First-principles data

r²SCAN+rVV10 gives the etch step *Ga + *OH + HCl(g) → *Ga-Cl + H2O(g) (HCl turning OH into H2O; once the site has reacted with 1 HCl) on adsorbate-free β-Ga2O3(010) (computational cell spanning 1.37 nm² in the surface plane) (remark: the surface is metastable, as it has a lower form) a Ga–Cl distance of the newly created bond at the product geometry of 2.31 angstrom.